perturbation theory for the Raman spectrum (r²SCAN, on vdW-DF-cx's modes) predicts that YAgCs2Cl6 (Fm-3m, no. 225) (window: 100 400) has a Raman scattering efficiency of the strongest peak in the 100–400 cm⁻¹ range of 72.6 10⁻⁹ per cm and steradian, a differential Raman cross-section per unit volume summed over all non-LO lines between 100 and 400 cm⁻¹ of 111.4 10⁻⁹ per cm and steradian and an integrated intensity of the strongest Raman peak between 100 and 400 cm⁻¹ relative to the total above 50 cm⁻¹ (LO modes excluded) of 65 %.